Simulation summary

chalcopyrite CdGeAs₂, +1.5% biaxial strain in (110), no Poisson relaxation | PBEsol | energy difference ΔE with respect to the unstrained lattice 4.670 meV atom⁻¹ | half-trace of the in-plane stress tensor (compression negative) 2.021 GPa
BaCaCdSb2 in Cmc21, +1% uniaxial strain along [100] | PET-OMAD-S (machine-learned potential) | energy difference ΔE with respect to the unstrained lattice 0.595 meV atom⁻¹ | uniaxial stress (tension positive) 0.580 GPa
Ag6GeSO8 in I41/amd, +1% biaxial strain in the (001) plane, other dimensions held | SevenNet-l3i5 (machine-learned potential) | energy difference ΔE with respect to the unstrained lattice 1.129 meV atom⁻¹ | half-trace of the in-plane stress tensor (compression negative) 1.200 GPa
okayamalite (Ca₂B₂SiO₇), [100] axis strained uniaxially by +1% | PET-OMAD-S (machine-learned potential) | energy difference ΔE with respect to the unstrained lattice 0.769 meV atom⁻¹ | uniaxial stress (tension positive) 2.439 GPa
orthorhombic Cd₃STe₂ in Imm2, no. 44, under biaxial strain of -2% in the (001) plane | WC | energy difference ΔE with respect to the unstrained lattice 2.989 meV atom⁻¹ | half-trace of the in-plane stress tensor (compression negative) -0.804 GPa
moganite (SiO₂), under biaxial strain of +1.6% in the (010) plane | non-SCC DFTB (tight binding) | energy difference ΔE with respect to the unstrained lattice 1.132 meV atom⁻¹ | half-trace of the in-plane stress tensor (compression negative) 0.883 GPa
orthorhombic Ga₃Cu₁₂Ge in Fmm2, no. 42, under biaxial strain of +1% in the (100) plane | MACE-MPA-0 (machine-learned potential) | energy difference ΔE with respect to the unstrained lattice 1.604 meV atom⁻¹ | half-trace of the in-plane stress tensor (compression negative) 1.977 GPa
CaRhO6Br in P312, +1.2% biaxial strain in the (0001) plane | CHGNet 0.3.0 (machine-learned potential) | energy difference ΔE with respect to the unstrained lattice 3.029 meV atom⁻¹ | half-trace of the in-plane stress tensor (compression negative) 3.040 GPa
monoclinic RuLa₂LiO₆ in P2₁/c, no. 14, under biaxial strain of +2.4% in the (001) plane | SevenNet-l3i5 (machine-learned potential) | energy difference ΔE with respect to the unstrained lattice 6.393 meV atom⁻¹ | half-trace of the in-plane stress tensor (compression negative) 3.287 GPa
triclinic C₅H₅NTe₃ in P-1, no. 2, under biaxial strain of -1.2% in the (001) plane | r2SCAN+D3(BJ) | energy difference ΔE with respect to the unstrained lattice 0.366 meV atom⁻¹ | half-trace of the in-plane stress tensor (compression negative) -0.207 GPa
fcc Ar in Fm-3m, no. 225, under biaxial strain of -0.8% in the (111) plane | SCAN+rVV10 | energy difference ΔE with respect to the unstrained lattice 0.772 meV atom⁻¹ | half-trace of the in-plane stress tensor (compression negative) -0.130 GPa
rhombohedral LaCsS₂ in R-3m, no. 166, +1.6% biaxial strain in (11-20), no Poisson relaxation | r2SCAN | energy difference ΔE with respect to the unstrained lattice 4.553 meV atom⁻¹ | half-trace of the in-plane stress tensor (compression negative) 1.396 GPa
monoclinic NbHf₂TiO₈ in Cm, no. 8, [001] axis strained uniaxially by -2.4% | r2SCAN | energy difference ΔE with respect to the unstrained lattice 6.106 meV atom⁻¹ | uniaxial stress (tension positive) -5.903 GPa
orthorhombic ordered Si₀.₅Ge₀.₃₇₅Sn₀.₁₂₅ in Pmm2, no. 25, under biaxial strain of +1.5% in the (010) plane | PBEsol | energy difference ΔE with respect to the unstrained lattice 5.123 meV atom⁻¹ | half-trace of the in-plane stress tensor (compression negative) 2.427 GPa
wurtzite InAs in P63mc, +4.5% shear strain between [0001] and [1-100] | r2SCAN | energy difference ΔE with respect to the unstrained lattice 4.160 meV atom⁻¹ | shear stress 1.037 GPa
monoclinic C₄H₁₀N₂S₄ in P2₁/c, no. 14, shear strain of +1.5% between the [010] and [001] directions | PET-OMat-S+D3(BJ) (machine-learned potential) | energy difference ΔE with respect to the unstrained lattice 0.300 meV atom⁻¹ | shear stress 0.341 GPa
rhombohedral CsIO₃ in R3m, no. 160, under biaxial strain of -1.6% in the (0001) plane | PET-OMat-S (machine-learned potential) | energy difference ΔE with respect to the unstrained lattice 1.681 meV atom⁻¹ | half-trace of the in-plane stress tensor (compression negative) -0.789 GPa
tetragonal ordered LaAs₀.₈Sb₀.₂ in I4/mmm, no. 139, under biaxial strain of +0.75% in the (001) plane | PET-OMat-S (machine-learned potential) | energy difference ΔE with respect to the unstrained lattice 1.601 meV atom⁻¹ | half-trace of the in-plane stress tensor (compression negative) 1.098 GPa
tetragonal ordered CdS₀.₄Se₀.₆ in I4/mmm, no. 139, uniaxial [001] strain of -3.6%, laterally clamped | r2SCAN | energy difference ΔE with respect to the unstrained lattice 14.06 meV atom⁻¹ | uniaxial stress (tension positive) -5.765 GPa
cubic Nb₄NaK₃O₁₂ in Im-3m, no. 229, under biaxial strain of -2.4% in the (111) plane | PBEsol | energy difference ΔE with respect to the unstrained lattice 15.86 meV atom⁻¹ | half-trace of the in-plane stress tensor (compression negative) -8.318 GPa
orthorhombic Ni₄Pt₂FeMn in Pmm2, no. 25, under biaxial strain of -0.8% in the (001) plane | CHGNet 0.3.0 (machine-learned potential) | energy difference ΔE with respect to the unstrained lattice 0.364 meV atom⁻¹ | half-trace of the in-plane stress tensor (compression negative) -0.689 GPa
orthorhombic InGe₂Te₃ in Immm, no. 71, under biaxial strain of +3% in the (001) plane | r2SCAN (remark: doubtful) | energy difference ΔE with respect to the unstrained lattice 13.35 meV atom⁻¹
hexagonal CoTi₃Hf₃SeS in P-6, no. 174, under biaxial strain of -1.6% in the (0001) plane | r2SCAN+SOC (remark: doubtful) | energy difference ΔE with respect to the unstrained lattice 5.782 meV atom⁻¹
orthorhombic Mo₄W₃ in Fmm2, no. 42, [001] axis strained uniaxially by +1.6% | EAM (force field) | energy difference ΔE with respect to the unstrained lattice 4.413 meV atom⁻¹ | uniaxial stress (tension positive) 5.617 GPa